Simulation summary

At the r2SCAN level, a Ga atom (bonded to 4 O; 3.65 Å from the defect) at an O vacancy holding one H (charge +1; as H on metal; the missing O was bonded to 2 In and 2 Zn; nearest metals In at 1.9 Å, In at 2.4 Å, Zn at 2.8 Å, Zn at 2.8 Å and Zn at 3.0 Å) in a-InGaZnO4 obtained at a quenching rate of 270 K ps⁻¹ (remark: such values missed their lab check; a learned potential made the glass) shows a nuclear quadrupole coupling constant C_Q of ⁷¹Ga of 14.8 MHz and an EFG asymmetry parameter η of 0.59.